Computed values

Ta9Co8CuGa2Ge7 (001) [#119], treated as non-magnetic by DFT-r2SCAN -> work function Φ 4.23 eV